{"formula": "reduced-density amorphous InGaZnO4 (ρ = 5.24 g cm⁻³)", "case": "Zn atom (with a share of the trapped electrons; neighbours O at 2.00, 2.07 and 2.14 Å; nearest metal Ga at 2.55 Å; 1.75 Å from the defect) at an O vacancy (charge 0; the missing O was bonded to 1 Ga and 2 Zn; nearest metals Ga at 1.6 Å, Zn at 1.7 Å, Zn at 2.1 Å, Zn at 2.9 Å and Ga at 3.0 Å)", "xc": "r2SCAN meta-GGA", "remark": "not checked against measurements; a learned potential made the glass; includes a lasting rearrangement of the glass; with the core hole its sign may differ", "Zn 1s binding energy shift in the initial-state approximation, relative to the Zn mean in the pristine film [eV]": 0.67, "ΔEB(Zn 1s, initial state) with respect to the same site in the defect-free cell [eV]": 0.57}
{"formula": "amorphous In-Ga-Zn oxide (In:Ga:Zn = 1:3:6)", "case": "Zn atom (bonded to 5 O; 3.97 Å from the defect) at an O vacancy holding two H (charge +2; as one H on metal and a hydroxyl; the missing O was bonded to 1 Ga and 3 Zn; nearest metals Ga at 1.7 Å, Zn at 2.0 Å, Zn at 2.1 Å, Zn at 2.4 Å and Ga at 3.3 Å)", "xc": "r2SCAN meta-GGA", "remark": "not checked against measurements; a learned potential made the glass; includes a lasting rearrangement of the glass; without the cell's charged background, about 0.2 eV higher per unit of positive charge; with the core hole its sign may differ", "Zn 1s binding energy shift in the initial-state approximation, relative to the Zn mean in the pristine film [eV]": 0.39, "ΔEB(Zn 1s, initial state) with respect to the same site in the defect-free cell [eV]": 0.45}
{"formula": "amorphous In-Zn oxide (In:Zn = 1:3)", "case": "Zn atom (bonded to 4 O; 2.39 Å from the defect) at interstitial H (charge +1; as a hydroxyl; nearest metals Zn at 2.4 Å, Zn at 2.4 Å, Zn at 2.5 Å, Zn at 2.9 Å and Zn at 2.9 Å)", "xc": "r2SCAN meta-GGA", "remark": "not checked against measurements; a learned potential made the glass; without the cell's charged background, about 0.2 eV higher per unit of positive charge; with the core hole its sign may differ", "Zn 1s binding energy shift in the initial-state approximation, relative to the Zn mean in the pristine film [eV]": 0.19, "ΔEB(Zn 1s, initial state) with respect to the same site in the defect-free cell [eV]": 0.37}
{"formula": "a-InGaZnO (In:Ga:Zn = 5:1:6)", "case": "Zn atom (bonded to 4 O; 3.67 Å from the defect) at interstitial H (charge -1; as H on metal; nearest metals In at 1.9 Å, In at 2.0 Å, In at 2.2 Å, Zn at 2.9 Å and In at 3.5 Å)", "xc": "r2SCAN meta-GGA", "remark": "not checked against measurements; a learned potential made the glass; usually not the lowest form at this charge; includes a lasting rearrangement of the glass; without the cell's charged background, about 0.2 eV higher per unit of positive charge; with the core hole its sign may differ", "Zn 1s binding energy shift in the initial-state approximation, relative to the Zn mean in the pristine film [eV]": -0.01, "ΔEB(Zn 1s, initial state) with respect to the same site in the defect-free cell [eV]": -0.04}
{"formula": "a-InGaZnO (In:Ga:Zn = 1:1:2)", "case": "Zn atom (bonded to 4 O; 3.75 Å from the defect) at an O vacancy (charge 0; the missing O was bonded to 1 Ga and 2 Zn; nearest metals Ga at 1.5 Å, Zn at 1.6 Å, Zn at 1.7 Å, Zn at 3.2 Å and Ga at 3.3 Å)", "xc": "r2SCAN meta-GGA", "remark": "not checked against measurements; a learned potential made the glass; with the core hole its sign may differ", "Zn 1s binding energy shift in the initial-state approximation, relative to the Zn mean in the pristine film [eV]": 0.37, "ΔEB(Zn 1s, initial state) with respect to the same site in the defect-free cell [eV]": 0.14}
{"formula": "a-InGaZnO (In:Ga:Zn = 1:1:4)", "case": "Zn atom (bonded to 4 O; to 3 O without the defect; 3.87 Å from the defect) at an O vacancy holding one H (charge -1; as H on metal; the missing O was bonded to 1 In, 1 Ga and 2 Zn; nearest metals Zn at 1.6 Å, In at 1.6 Å, Zn at 2.1 Å, Zn at 2.4 Å and Ga at 2.9 Å)", "xc": "r2SCAN meta-GGA", "remark": "not checked against measurements; a learned potential made the glass; it may ionize in a larger cell; metals trap two of the electrons, and in HSE06 such forms are almost never as stable as charge +1; without the cell's charged background, about 0.2 eV higher per unit of positive charge; with the core hole its sign may differ", "Zn 1s binding energy shift in the initial-state approximation, relative to the Zn mean in the pristine film [eV]": 0.31, "ΔEB(Zn 1s, initial state) with respect to the same site in the defect-free cell [eV]": -0.39}
{"formula": "amorphous indium zinc oxide with an atomic In:Zn ratio of 1:1", "case": "Zn atom (bonded to 4 O; 2.46 Å from the defect) at interstitial H (charge -1; as H on metal; nearest metals Zn at 1.7 Å, In at 1.8 Å, Zn at 2.5 Å, In at 2.8 Å and Zn at 3.3 Å)", "xc": "r2SCAN meta-GGA", "remark": "not checked against measurements; a learned potential made the glass; usually not the lowest form at this charge; without the cell's charged background, about 0.2 eV higher per unit of positive charge; with the core hole its sign may differ", "Zn 1s binding energy shift in the initial-state approximation, relative to the Zn mean in the pristine film [eV]": -0.02, "ΔEB(Zn 1s, initial state) with respect to the same site in the defect-free cell [eV]": -0.23}